| compound | space group | theory | result |
|---|---|---|---|
| tetragonal Cu3VO4 | No. 121 | r2SCAN+U | net magnetic moment μ 0.00 Bohr magnetons per atom |
| hexagonal Mn3SnGe2 | No. 191 | DFT (r2SCAN) | largest site-resolved magnetic moment 3.24 Bohr magnetons; saturation magnetization 0.00 T; absolute spin polarisation at the Fermi level 0.00 %; ferromagnetic stabilization energy relative to the lowest competing magnetic order -17 meV per magnetic atom |
| orthorhombic KSiAsTe | No. 29 | DFT (r2SCAN) | volume 31.4 Å³ per atom |
| cubic Y6Ni16Ge7 | No. 225 | DFT (r2SCAN) | shear modulus G 65 GPa; elastic modulus (E) 169 GPa |
| rhombohedral ErCuO2 | No. 166 | hybrid DFT (HSE06) | volume 14.9 Å³ per atom |
| hexagonal HgWSe2 | No. 194 | r2SCAN+rVV10 | net magnetic moment μ 0.00 Bohr magnetons per atom |
| trigonal ordered BeSe0.375S0.625 | No. 156 | hybrid DFT (HSE06) | volume 15.3 Å³ per atom |
| orthorhombic TiTa3Si2(112) surface | No. 65 | DFT (PBEsol) | workfunction 4.18 eV |